{"compound": "Pb4STe3", "space_group": "C2/m", "system": "+1.5% strain along the [010] axis, no transverse cell relaxation", "method": "PBEsol", "remark": "doubtful", "average high-frequency dielectric constant": 26.52, "direction-averaged n(0)": 5.150}
{"compound": "ZnIn2TiO6", "space_group": "R3", "method": "LDA+U", "average high-frequency dielectric constant": 5.246, "direction-averaged n(0)": 2.291, "optical anisotropy Δn (n_e − n_o)": -0.112}
{"compound": "InRhF6", "space_group": "R-3", "method": "N12", "average high-frequency dielectric constant": 3.050, "direction-averaged n(0)": 1.746}
{"compound": "AuGaSe2", "space_group": "I-42m", "method": "r²SCAN+D3(BJ)", "average high-frequency dielectric constant": 7.293, "direction-averaged n(0)": 2.701}
{"compound": "Na2LiAg3C6", "space_group": "R32", "method": "r²SCAN+D3(BJ)-ATM", "average high-frequency dielectric constant": 3.578, "direction-averaged n(0)": 1.892, "optical anisotropy Δn (n_e − n_o)": 0.465}
{"compound": "Cs2InBiI6", "space_group": "R-3", "method": "r2SCAN", "remark": "doubtful", "average high-frequency dielectric constant": 6.749, "direction-averaged n(0)": 2.598}
{"compound": "K2NaLiTe2", "space_group": "P-4m2", "method": "AK13", "average high-frequency dielectric constant": 3.318, "direction-averaged n(0)": 1.822, "optical anisotropy Δn (n_e − n_o)": -0.038}
{"compound": "Zn5S2Te3", "space_group": "Imm2", "method": "PBEsol", "remark": "doubtful", "average high-frequency dielectric constant": 8.154, "orientation-averaged phonon thermal conductivity at 300 K [W/m·K]": 8.085, "mean κ_lat of the monoisotopic crystal at T = 300 K [W/m·K]": 8.320, "direction-averaged n(0)": 2.856}